| crystal | case | functional | lattice parameter along the a axis [Å] | b-axis length [Å] | c-axis length [Å] | doped-site bond distance d_avg, averaged over the 6 nearest neighbours [Å] | volumetric strain based on volume per atom [%] |
|---|---|---|---|---|---|---|---|
| B-Ta2O5 | Ag replacing Ta, 1-in-8 replacement | hybrid DFT (HSE06) | 12.80 | 4.855 | 5.500 | 1.986 | -1.201 |